Simulation summary

DFT-r2SCAN gives rhombohedral Pb₂Sn₂SSeTe₂ in No. 166 (4/4 superlattice) a calculated density of 7.017 g/cm³, an average distance from each atom to its closest neighbor of 3.065 Å, an a of 4.404 Å, a lattice parameter c of 86.05 Å, an average distance between Pb and its 6 nearest neighbours of 3.144 Å and an average distance between Sn and its 6 nearest neighbours of 3.085 Å.

r2SCAN+D3(BJ) gives HfTiS4 in P-3m1 (2 + 2 superlattice) a calculated density of 4.745 g/cm³, an average distance from each atom to its closest neighbor of 2.498 Å, an a of 3.433 Å, a lattice parameter c of 24.32 Å, an average distance between Ti and its 6 nearest neighbours of 2.467 Å and an average distance between Hf and its 6 nearest neighbours of 2.529 Å.

DFT-PBEsol predicts that orthorhombic Ir₅Co₅W₂ in No. 51 (2/2 superlattice) has a calculated density of 17.66 g/cm³, an average distance from each atom to its closest neighbor of 2.528 Å, an a of 11.22 Å, a b-axis length of 3.764 Å, a lattice parameter c of 7.227 Å and an average distance between Ir and its 12 nearest neighbours of 2.662 Å.

DFT-r2SCAN predicts that monoclinic CrMnWReTa₄ in No. 6 (2/2 superlattice) has a calculated density of 16.08 g/cm³, an average distance from each atom to its closest neighbor of 2.668 Å, an a of 8.850 Å, a b-axis length of 3.139 Å, a lattice parameter c of 8.926 Å and a conventional unit cell angle β of 90.04 °.

DFT-r2SCAN gives orthorhombic WMoSn₂O₈ in No. 25 (2/2 superlattice) a calculated density of 7.497 g/cm³, an average distance from each atom to its closest neighbor of 2.010 Å, an a of 6.649 Å, a b-axis length of 6.651 Å, a lattice parameter c of 6.462 Å and an average distance between Mo and its 6 nearest neighbours of 2.036 Å.

DFT-r2SCAN gives orthorhombic Cu₃AsSe₂S₂ in No. 35 (1/1 superlattice) a calculated density of 5.121 g/cm³, an average distance from each atom to its closest neighbor of 2.304 Å, an a of 7.577 Å, a b-axis length of 7.694 Å, a lattice parameter c of 5.425 Å and an average distance between S and its 4 nearest neighbours of 2.282 Å.

DFT-r2SCAN predicts that monoclinic RuFeTa₆ in No. 12 (2/2 superlattice) has a calculated density of 15.77 g/cm³, an average distance from each atom to its closest neighbor of 2.737 Å, an a of 9.013 Å, a b-axis length of 6.434 Å, a lattice parameter c of 9.028 Å and a conventional unit cell angle β of 90.01 °.

DFT-r2SCAN predicts that monoclinic CoTi₂Y in No. 11 has a calculated density of 5.427 g/cm³, an average distance from each atom to its closest neighbor of 2.507 Å, an a of 6.070 Å, a b-axis length of 3.183 Å, a lattice parameter c of 7.860 Å and a conventional unit cell angle β of 101.0 °.

DFT-PBEsol gives orthorhombic CoMoTaTi in No. 44 a calculated density of 10.83 g/cm³, an average distance from each atom to its closest neighbor of 2.655 Å, an a of 3.179 Å, a b-axis length of 4.276 Å, a lattice parameter c of 8.656 Å and an average distance between Ta and its 14 nearest neighbours of 2.853 Å.

DFT-r2SCAN predicts that Zr2WSiGe in P2/m (4 + 4 superlattice) has a calculated density of 8.915 g/cm³, an average distance from each atom to its closest neighbor of 2.588 Å, an a of 6.733 Å, a b-axis length of 3.811 Å, a lattice parameter c of 13.56 Å and a conventional unit cell angle β of 90.00 °.

DFT-PBEsol gives CuAuAgIn in P21/m (2 + 2 superlattice) a calculated density of 12.12 g/cm³, an average distance from each atom to its closest neighbor of 2.728 Å, an a of 4.995 Å, a b-axis length of 5.812 Å, a lattice parameter c of 9.120 Å and a conventional unit cell angle β of 90.77 °.

DFT-PBEsol gives trigonal Au₂Ce₂SiGe in No. 156 (1/1 superlattice) a calculated density of 9.992 g/cm³, an average distance from each atom to its closest neighbor of 2.702 Å, an a of 4.323 Å, a lattice parameter c of 7.956 Å, an average distance between Ge and its 3 nearest neighbours of 2.523 Å and an average distance between Si and its 3 nearest neighbours of 2.497 Å.

r2SCAN+D3(BJ) gives 1T-TiS2 in P-3m1 a calculated density of 3.254 g/cm³, an average distance from each atom to its closest neighbor of 2.415 Å, an a of 3.403 Å, a lattice parameter c of 5.697 Å and an average distance between Ti and its 6 nearest neighbours of 2.415 Å. As measured, TiS2 (P-3m1) has a density of 3.22 g/cm³ (hexagonal) and a = 3.405, c = 5.687 Å (CdI2 type).

DFT-PBEsol gives tetragonal PtFe₂Nb in No. 123 a calculated density of 12.53 g/cm³, an average distance from each atom to its closest neighbor of 2.638 Å, an a of 3.809 Å, a lattice parameter c of 3.651 Å and an average distance between Nb and its 12 nearest neighbours of 2.657 Å.

r2SCAN+rVV10 predicts that trigonal MnSeS in No. 156 (3/3 superlattice) has a calculated density of 4.694 g/cm³, an average distance from each atom to its closest neighbor of 2.407 Å, an a of 3.454 Å, a lattice parameter c of 17.05 Å, an average distance between S and its 3 nearest neighbours of 2.360 Å and an average distance between Se and its 3 nearest neighbours of 2.467 Å.

DFT-r2SCAN predicts that SrCaAu2Zn2 in P21/c (2 + 2 superlattice) has a calculated density of 8.070 g/cm³, an average distance from each atom to its closest neighbor of 2.804 Å, an a of 9.136 Å, a b-axis length of 7.836 Å, a lattice parameter c of 7.501 Å and a conventional unit cell angle β of 90.03 °.